Calculated properties

PBEsol gives the point defect Ir_Rh (11-fold site) in AsRh5Ti (space group P4/mmm, no. 123) (substitution level 1/20) a DOS within ~0.4 eV of E_F of 0.805 states/eV per atom.
r²SCAN gives Chevrel-phase BiMo6Se8 a DOS within ~0.4 eV of E_F of 0.370 states/eV per atom.
LDA gives the point defect Ge_Au in AuCuO2 (space group I4_122, no. 98) (substitution level 1/8) a DOS within ~0.4 eV of E_F of 0.500 states/eV per atom.
HLE17 predicts that Pd2CuIn (space group I4/mmm) (remark: doubtful: the k-mesh, or the interpolation on it, may be too coarse) has a DOS within ~0.4 eV of E_F of 0.289 states/eV per atom.